monoclinic MnCoBi2O6 [C2/c], 300 K
functional: r²SCAN+U
cubic-to-harmonic force ratio in percent at classical thermal displacements: 15
percentage share of four-phonon interactions in the scattering of heat-conducting phonons: 11
tunnelling contribution as a percentage of thermal conductivity: 20

tetragonal AlZn2AgSe4 [I-42m]
functional: DFT-r2SCAN
position of the strongest infrared absorption band: 348 cm^-1
highest infrared intensity among the vibrational modes: 598 km/mol
sum of infrared (IR) band intensities: 1737 km/mol
highest infrared-active longitudinal optical mode frequency: 384 cm^-1

trigonal PdMnTeO6 [P-31c]
functional: r²SCAN+U and HSE06
position of the strongest infrared absorption band: 517 cm^-1
highest infrared intensity among the vibrational modes: 3273 km/mol
sum of infrared (IR) band intensities: 5492 km/mol
highest infrared-active longitudinal optical mode frequency: 687 cm^-1

monoclinic Mo2CaBa3O9 [C2]
functional: r²SCAN+U
remark: without LO-TO splitting
highest optical phonon frequency at Γ: 809 cm^-1

BiCoRuO6 [P312]
functional: r²SCAN+U
√⟨u²⟩ per Cartesian component for Bi at 0 K: 0.031 angstrom
√⟨u²⟩ per Cartesian component for Co at 0 K: 0.035 angstrom
√⟨u²⟩ per Cartesian component for Ru at 0 K: 0.030 angstrom
√⟨u²⟩ per Cartesian component for O at 0 K: 0.056 angstrom

BaTm2O4 [Pnma]
functional: DFT-HSE06
ion-clamped dielectric constant: 3.81
real part of the refractive index: 1.95
linear birefringence: 0.023
sub-gap reflectivity R: 0.104
α_e: 12.0 Å³ per formula unit

In3AlO6 [R-3], at 600 K
functional: DFT-r2SCAN
50% thermal conductivity accumulation frequency at 100 nm grain size: 72 cm^-1
90% thermal conductivity accumulation frequency at 100 nm grain size: 164 cm^-1

tetragonal V4Cs2O9 [P4_2/m]
functional: r²SCAN+U
root mean square atomic displacement (Cs, ∥ c, 298 K): 0.170 angstrom
root mean square atomic displacement (Cs, ⊥ c, 298 K): 0.141 angstrom
root mean square atomic displacement (V, ∥ c, 298 K): 0.111 angstrom
root mean square atomic displacement (V, ⊥ c, 298 K): 0.082 angstrom
root mean square atomic displacement (O, ∥ c, 298 K): 0.136 angstrom
root mean square atomic displacement (O, ⊥ c, 298 K): 0.118 angstrom

rhombohedral GaAuO2 [R-3m], 300 K
functional: DFT-r2SCAN
cubic-to-harmonic force ratio in percent at classical thermal displacements: 16
percentage share of four-phonon interactions in the scattering of heat-conducting phonons: 13
tunnelling contribution as a percentage of thermal conductivity: 1

trigonal CuPd3Sc2 [P-3m1]
functional: DFT-r2SCAN
remark: without LO-TO splitting
highest optical phonon frequency at Γ: 247 cm^-1

CrSbS [P213], at 300 K
functional: DFT-r2SCAN
50% thermal conductivity accumulation frequency at 100 nm grain size: 70 cm^-1
90% thermal conductivity accumulation frequency at 100 nm grain size: 111 cm^-1

monoclinic SrGe3S4 [Pm], hole transport
functional: r²SCAN + SOC
remark: The undoped crystal's own electrons and holes change the coefficient by 10 μV/K or more up to 10¹⁸ per cm³ at 900 K, and the second set's often at heavier doping and lower temperature too. Those values hang on the gap, and on giving electrons and holes the same relaxation time. r2SCAN usually makes a gap too narrow. HSE06 gives these bands a gap of 1.19 eV
thermopower S with 1e+18 carriers/cm³ at 600 K: 635 μV/K
thermopower S with 1e+19 carriers/cm³ at 600 K: 437 μV/K
thermopower S with 1e+20 carriers/cm³ at 600 K: 240 μV/K
thermopower S with 1e+21 carriers/cm³ at 600 K: 68 μV/K